Simulation summary

Calculations on RbTlSc2Te4 [P-6m2, no. 187] with rSCAN (remark: doubtful: it includes the strain energy of another functional's geometry) yield a ΔE_f of -1.27 eV per atom. Calculations on ordered Mo0.25W0.75S2 [Imm2, no. 44] (uniaxially strained by -1.5% along [100]) with PET-OMat-S+D3(BJ) (machine-learned potential) yield a V/N of 17.4 Å³ per atom. Calculations on NbMo2CrN4 [P3m1] (P3m1 order with 4% unlike pairs) with LAK yield a calculated bandgap energy of 0.00 eV. Calculations on La3Ru2Ge3 [C2/m, no. 12] with r²SCAN yield a ΔE_f of -0.68 eV per atom.